DFT results

amorphous Ti45Si30C25 (a-Ti45Si30C25), liquid-quenched by DFT-PBEsol (remark: some light atoms bonded to each other; a learned potential made the glass) => density of states at the Fermi level 0.52 states/(eV atom)
B-La codoped zincblende AlN with 4.17% and 4.17% of the cations replaced, respectively, fully relaxed, single Al44B2La2N48 SQS by HSE06 on r²SCAN+rVV10 geometries (remark: not checked against measurements) => highest filled level relative to the wurtzite phase's (aligned at the anions) 0.09 eV, lowest empty level relative to the wurtzite phase's (aligned at the anions) -0.75 eV
low quartz (SiO2), Si-site Tc, N↑ − N↓ equivalent to 3 μB at q = 0 and 4 μB at q = -1 by HISS (remark: this method missed its lab check) => transition level above valence band (0/-1) 5.44 eV, transition level below conduction band (0/-1) 3.54 eV
Mo2C (space group Pbcn), Pt interstitial by DFT-r2SCAN => Bader charge of Pt -0.86 e, magnetic moment of Pt 0 μB, relaxation volume 18.9 Å³, shortest Pt-C distance 2.30 Å, shortest Pt-Mo distance 2.35 Å
Ta2N (space group P-3m1), freestanding 2.45 nm thick membrane with (0001) surface orientation, made, 15-atomic-layer slab, Ta-terminated on both sides, unrelaxed spacing of 1.26 Å to the subsurface N layer by DFT-r2SCAN => relaxed interlayer spacing (layers 1 and 2 from the top) 1.238 Å, relaxed interlayer spacing (layers 2 and 3 from the top) 1.234 Å, relaxed interlayer spacing (layers 3 and 4 from the top) 2.364 Å
amorphous In-Zn oxide (In:Zn = 2:1), In atom (bonded to 6 O at 2.05 to 2.52 Å), defect-free, quenched sample 5 by LAK on r²SCAN geometries (remark: such values missed their lab check, which had only other elements; a learned potential made the glass) => quadrupole coupling C_Q of ¹¹⁵In -185 MHz
Ge–H bond oxidation in Ge(GeH3)F2-H (germanium cluster model) by aqueous peracetic acid (PAA), explicit solvation by 3 extra waters, 1 molar etchant, oxidation in more than one elementary step by r²SCAN-D4/SMD//B3LYP-D4 (remark: this method missed its lab check) => Gibbs energy of the reactant complex relative to the separated reactants (25 °C) 22.5 kJ/mol, Gibbs energy of the intermediate relative to the separated reactants (adduct, 25 °C) 31.6 kJ/mol, Gibbs energy of the second transition state relative to the separated reactants (H-O forms, Ge-H breaks, O-O breaks and H transfer, 25 °C) 68.6 kJ/mol, Gibbs energy of the product complex relative to the separated reactants (25 °C) -364.9 kJ/mol
reaction cyclo[CCCCHCH]* → CCHCHCC* on Al-terminated D023-ZrAl3(110) by r²SCAN+rVV10//rev-vdW-DF2 (remark: the same calculation in rev-vdW-DF2 missed its lab check) => activation barrier from the adsorbed reactant 0.97 eV
rhombohedral MoS2, Mo-site Er by r²SCAN+rVV10 with HSE06 band edges (remark: the carriers may be the host's own; this method missed its lab check; 4f levels left out) => transition level above valence band (-1/-2) 0.82 eV, transition level below conduction band (-1/-2) 0.60 eV
a-InGaZnO4, O atom (bonded to 2 In and 1 Ga; 3.88 Å from the defect) at an O vacancy holding one H (charge -1; as H on metal; the missing O was bonded to 2 In, 1 Ga and 1 Zn; nearest metals In at 1.8 Å, Zn at 1.9 Å, Ga at 2.3 Å, In at 2.6 Å and Zn at 3.0 Å) by DFT-r2SCAN (remark: not checked against measurements; a learned potential made the glass; it may ionize in a larger cell; metals trap two of the electrons, and in HSE06 such forms are almost never as stable as charge +1; without the cell's charged background, about 0.2 eV higher per unit of positive charge; with the core hole its sign may differ) => initial-state O 1s binding-energy shift (relative to its element's mean in the defect-free film) -0.08 eV, initial-state O 1s binding-energy shift (relative to the same atom without the defect) -0.20 eV
dangling bond on a silicon atom with two Si and one O nearest neighbors, in the vicinity of the HfO2/Si(001) interface, 0.4 Å into the Si from interface 1, the upper (001) face of Si against HfO2, total charge 0, reaction: Si-H + H2O → Si-OH + H2 by HSE06 + transition-state theory with a kT/h prefactor (remark: one path at one site in one model; the reactants have a lower arrangement; the start differs between HSE06 and r2SCAN; not checked against measurements) => log10 of the zero-point-corrected forward rate per second (at 125 °C) -5.2, log10 of the zero-point-corrected forward rate per second (at 400 °C) 2.5
rhombohedral Bi2Te3 (space group R-3m), Se on Te's site, on the 3a site with 6 Bi neighbours at a mean 3.27 Å, with the pure elements as reservoirs by DFT-HSE06 (remark: not checked against measurements) => formation energy with Fermi level in mid gap -0.21 eV, most stable charge with Fermi level in mid gap 0.00 e, formation energy with Fermi level at valence band top (charge 0) -0.21 eV
an O vacancy near the interface of Al2O3 on Si(001), 0.5 Å into the amorphous Al2O3 from interface 2, the lower (001) face of Si against Al2O3, at a site bonded to 1 Al + 1 Si by DFT-HSE06 (remark: one site in one model; one charge is only metastable; includes a wider rearrangement of the stack; not converged with the cell's size; a lower structure may be missing; this method missed its lab check) => transition level above valence band of Si (+2/0) -0.27 eV, transition level below conduction band of Si (+2/0) 1.40 eV, transition level above valence band of amorphous Al2O3 (+2/0) 3.12 eV, transition level below conduction band of amorphous Al2O3 (+2/0) 2.32 eV
dangling bond on an As atom bonded to one Al, one Ga and one In, near the interface of Al2O3 with As-terminated In0.5Ga0.5As(001), 1.1 Å into the In0.5Ga0.5As from interface 1, the upper As-terminated (001) face of In0.5Ga0.5As against Al2O3, total charge 0, reaction: among the atoms of As• + NH3, a step that breaks As-As and N-H and forms As-H and As-N by r²SCAN+rVV10 + transition-state theory with a kT/h prefactor (remark: one path at one site in one model; a more direct path may be much lower; not checked against measurements) => log10 of the zero-point-corrected forward rate per second (at 125 °C) 0.7, log10 of the zero-point-corrected forward rate per second (at 400 °C) 5.9, log10 of the zero-point-corrected reverse rate per second (at 125 °C) 8.2, log10 of the zero-point-corrected reverse rate per second (at 400 °C) 10.4
gas-phase reaction SiCl(CH3)3 + CH3SH → SiCl(CH3)2(SCH3) + CH4 by ωB97M-V//ωB97X-D3(BJ) (remark: this method missed its lab check on activation energies) => activation enthalpy at 298 K (from separated reactants, singlet path) 213.5 kJ/mol
Ru(0001) covered by a quarter monolayer of hcp-hollow O in a (2×2) structure, band of the Hf-O stretch of O bonded to Hf and two Ru (one mode per cell) at the reacting site after the step HfCl4 → HfCl3* + Cl*, cell area 1.0 nm² by r²SCAN+rVV10 (remark: such values missed their lab check in r2SCAN+rVV10; the product may have lower forms) => harmonic wavenumber 590 cm-1
MnCl2 (bulk) (space group R-3m), etch reaction MnCl2(s) + H2(g) → MnHCl(g) + HCl(g) by HSE06-D3(BJ)//r²SCAN+rVV10 (remark: only r2SCAN+rVV10 has a lab check's verdict) => overall reaction energy per atom removed 4.05 eV
further O atom added to Rh(211) with an existing O coverage of 5.6 atoms nm⁻², surface cell area 1.78 nm² by r²SCAN+rVV10//rev-vdW-DF2 (remark: the same calculation in rev-vdW-DF2 missed its lab check on clean surfaces; the layer rearranges into a higher form than its reference, and a lower one may exist; the slab's lower magnetic state isn't used; the clean surface's cell may differ in width) => change in adsorption energy from the clean surface (positive if weaker) 0.69 eV
O vacancy near the interface of orthorhombic Hf0.5Zr0.5O2(100) on amorphous Al2O3, 2.3 Å into the amorphous Al2O3 from interface 1, total charge 0, reaction: the O vacancy + H2 → 2 H on its cations by DFT-r2SCAN (remark: one path at one site in one model; not checked against measurements) => forward barrier 0.82 eV, reverse barrier 2.09 eV, reaction energy (final less initial state) -1.26 eV
bare Ni(111), ordered monolayer of the phosphonic acid C2H7O3P (R-PO(OH)2 → RPO3H* + ½ H2, R = ethyl), 3.21 molecules per nm², 1 per cell by r²SCAN+rVV10 on rev-vdW-DF2 geometries (remark: not checked against measurements; uncertain by about 0.2 μB) => change in the ferromagnetic slab's spin moment on coating 0.2 μB per molecule
amorphous InGaZnO_x (In/Ga/Zn molar ratio 2/3/1), O atom (of a hydroxyl; neighbours In at 2.20 Å (which has 6 O), In at 2.24 Å (5 O), In at 2.26 Å (5 O); H at 0.980 Å; 0.98 Å from the defect) at interstitial H (charge +1; as a hydroxyl; nearest metals Zn at 2.5 Å, Ga at 2.6 Å, In at 2.6 Å, In at 2.7 Å and In at 2.7 Å) by LAK with a full core hole on r²SCAN geometries (remark: such values missed their lab check; a learned potential made the glass) => shift of the onset of the O K-edge absorption (relative to the same atom without the defect) 2.38 eV, shift of the centroid of the O K-edge absorption (relative to the same atom without the defect) 0.99 eV
amorphous In-Ga oxide (In:Ga = 1:5), In atom (with a share of the trapped electrons; neighbours O at 2.12, 2.14, 2.17 and 2.29 Å; nearest metal Ga at 2.66 Å; 1.8 Å from the defect) at an O vacancy (charge 0; the missing O was bonded to 1 In and 2 Ga; nearest metals Ga at 1.5 Å, In at 1.8 Å, Ga at 2.3 Å, Ga at 3.2 Å and Ga at 3.4 Å) by LAK ΔSCF on r²SCAN geometries (remark: not checked against measurements; a learned potential made the glass) => core-level In 3d binding-energy shift (relative to its element's mean in the defect-free film) -0.21 eV
indium zinc oxide (amorphous, 1 In per 5 Zn), O atom (bonded to 1 In and 3 Zn; 2.91 Å from the defect) at interstitial H (charge -1; as H on metal; nearest metals Zn at 1.7 Å, Zn at 1.7 Å, Zn at 2.1 Å, Zn at 2.6 Å and In at 3.1 Å) by DFT-r2SCAN (remark: not checked against measurements; a learned potential made the glass; usually not the lowest form at this charge; without the cell's charged background, about 0.2 eV higher per unit of positive charge; with the core hole its sign may differ) => initial-state O 1s binding-energy shift (relative to its element's mean in the defect-free film) -0.30 eV, initial-state O 1s binding-energy shift (relative to the same atom without the defect) -0.10 eV
surface-chlorinated monoclinic HfO2(-111) (Cl coverage: 9.2 atoms/nm²), ligand transfer Cl* + Zn(CH3)2 → CH3* + ZnCl(CH3), which hands CH3 to a top Hf atom (originally bonded to 4 O and 3 Cl), 1.31 nm² surface cell by transition-state theory on RPBE//r²SCAN+rVV10 (remark: r2SCAN+rVV10 missed its lab check on barriers; includes the strain of a crowded layer) => log10 of the rate of crossing the barrier in s⁻¹ (from the gas at 1 Torr, per free site, 150 °C) -20.3, log10 of the rate of crossing the barrier in s⁻¹ (from the gas at 1 Torr, per free site, 250 °C) -16.3, log10 of the rate of crossing the barrier in s⁻¹ (from the gas at 1 Torr, per free site, 350 °C) -13.5
Cu (space group Fm-3m), adsorbed Br* on the (111) facet, (1×1) (332) vicinal, B step (close-packed, triangular microfacet), w = 11.7 Å, step-site Br with 1 + 1 Cu neighbours (edge + terrace), Br spacing along the step 7.6 Å by DFT-PBEsol => height above the unrelaxed step edge 0.42 Å, offset from the unrelaxed step edge towards the lower terrace 2.29 Å, shortest Br-Cu distance 2.38 Å
freestanding ZrO2 membrane with (001) faces and 6 cation layers, derived from the monoclinic P21/c polymorph, Al-doped on Zr sites in a 2×1 cell, 2 Al and 1 O vacancy per 54 Å² cell, bare, dopants in the middle layers by one-shot HSE06 on r²SCAN+rVV10 orbitals and geometries (remark: not checked against measurements; the doped film is only metastable) => solution energy (taking up corundum and giving off monoclinic ZrO2) 0.966 eV per Al
adsorbed CH2CNH on Al-terminated NiAl(100) by RPBE//rev-vdW-DF2 (remark: the same calculation in rev-vdW-DF2 missed its lab check on binding energies) => harmonic free energy of adsorption at 10 Pa (200 °C) -1.15 eV, harmonic free energy of adsorption at 10 Pa (300 °C) -0.86 eV, harmonic free energy of adsorption at 10 Pa (400 °C) -0.58 eV
GaN (space group F-43m), stretched along [100], otherwise unconstrained by RPBE (remark: not checked against measurements; in r2SCAN an instability sets in before the peak) => engineering tensile strain at the peak stress 40 %
anatase (TiO2), Ti-site Ni, N↑ − N↓ equivalent to 1 μB at q = +1 and 0 μB at q = 0 by DFT-r2SCAN (remark: the same atoms are lower as another defect; such energies were too low in their lab check) => vertical emission energy if radiative (electron capture at charge +1) 1.26 eV
oxygen vacancy (V_O) close to the interface between amorphous La2O3 and amorphous HfO2, layer: amorphous HfO2, distance from interface 1: 1.3 Å, bonded atoms: 3 Hf + 1 La by DFT-r2SCAN (remark: one site in one model; a metastable level in HSE06; the glass itself may hold the carrier; a nearby site is lower; a lower state of another sort isn't counted; includes a wider rearrangement of the stack; the same calculation in HSE06 missed its lab check) => transition level above valence band of amorphous La2O3 (+1/0) 2.75 eV
fluorinated ZnO(10-10) surface of wurtzite, 11.9 F per nm², Cl atom (in Cl3Ti; bonded to Ti; one of 2 alike) of reacted TiCl4 (split into Cl3Ti (on F, O and Zn) and Cl (on Zn)), surface concentration Γ = 0.75 nm⁻² by HSE06 ΔSCF on r²SCAN+rVV10 geometries (remark: not checked against measurements; the surface is metastable, as it has a lower form; other products may be lower) => core-level Cl 2p3/2 binding-energy shift (relative to Cl bonded to Ti in gaseous TiCl4) -0.45 eV
W(110) with O chemisorbed in threefold hollow sites at θ_O = 0.5 ML, (2×1), etch step *W + *OH + HCl(g) → *W-Cl + H2O(g) (HCl turning OH into H2O; once the site has reacted with 1 HCl), 1.13 nm² surface cell by r²SCAN+rVV10 (remark: not checked against measurements; other bonds change too) => reaction energy (from the separated reactants to the separated products, at the best site found) -0.46 eV